Simulation summary

Ga2InC2 [I4/mmm]
functional: PBEsol
volume: 13.2 Å³/atom

WSSe, 2D form, -0.75% uniaxial strain along the shortest lattice vector
functional: PBEsol
remark: doubtful
IP: 5.10 eV